compound; case; method; result
AuCl2(H2O)2⁺ (aq); singlet with a square-planar ligand arrangement; ωB97M-V/SMD//B3LYP-D4 with no outer waters; "highest occupied orbital eigenvalue εH -11.300 eV; LUMO eigenvalue (state may have diffuse character) -2.807 eV; ΔE_solv (continuum model) -342.8 kJ mol⁻¹; dipole moment relative to the centre of mass 11.50 D"
aqueous species Ru(CN)(H2O)5²⁺; "octahedral, doublet, ligand bound by 1 C; ligand, in any protonation state: cyanide"; ωB97M-V/SMD//B3LYP-D4 with no outer waters; "highest occupied orbital eigenvalue εH -10.321 eV; LUMO eigenvalue (state may have diffuse character) -1.667 eV; ΔE_solv (continuum model) -1048.0 kJ mol⁻¹; dipole moment relative to the centre of mass 14.93 D"
aqueous [Ga(HO2)2(H2O)4]⁺; "octahedral, singlet, ligand bound by 2 O, protonated at O ×2; ligand, in any protonation state: peroxide"; ωB97M-V/SMD//B3LYP-D4 with no outer waters; "highest occupied orbital eigenvalue εH -10.053 eV; LUMO eigenvalue (state may have diffuse character) 0.440 eV; ΔE_solv (continuum model) -376.4 kJ mol⁻¹; dipole moment relative to the centre of mass 4.26 D"
aqueous [Ti(OH)3(H2O)3]; octahedral, doublet; ωB97M-V/SMD//B3LYP-D4 with no outer waters; "highest occupied orbital eigenvalue εH -7.433 eV; LUMO eigenvalue (state may have diffuse character) 0.562 eV; ΔE_solv (continuum model) -179.2 kJ mol⁻¹; total dipole μ_tot 8.62 D"
[Ru(C4H3O6)(H2O)3]⁰(aq); "octahedral, doublet, ligand bound by 1 alcohol O and 2 carboxyl O, protonated at alcohol O; ligand, in any protonation state: L-tartrate"; ωB97M-V/SMD//B3LYP-D4 with no outer waters; "highest occupied orbital eigenvalue εH -8.967 eV; LUMO eigenvalue (state may have diffuse character) -0.481 eV; ΔE_solv (continuum model) -303.0 kJ mol⁻¹; total dipole μ_tot 25.60 D"
water-solvated dianion C2H2O3²⁻; "singlet; ligand, in any protonation state: glycolate"; ωB97M-V/SMD//B3LYP-D4 with no outer waters; "highest occupied orbital eigenvalue εH -7.994 eV; LUMO eigenvalue (state may have diffuse character) 1.280 eV; ΔE_solv (continuum model) -1003.6 kJ mol⁻¹; dipole moment relative to the centre of mass 3.89 D"
aqueous species YF(H2O)7²⁺; triangular dodecahedron, spin multiplicity 1; ωB97M-V/SMD//B3LYP-D4 with no outer waters; "highest occupied orbital eigenvalue εH -12.078 eV; LUMO eigenvalue (state may have diffuse character) 0.326 eV; ΔE_solv (continuum model) -932.7 kJ mol⁻¹; dipole moment relative to the centre of mass 7.30 D"
[ReO3F(OH)]− in water; distorted trigonal bipyramidal, singlet; ωB97M-V/SMD//B3LYP-D4 with no outer waters; "highest occupied orbital eigenvalue εH -10.888 eV; LUMO eigenvalue (state may have diffuse character) -0.140 eV; ΔE_solv (continuum model) -245.5 kJ mol⁻¹; dipole moment relative to the centre of mass 1.77 D"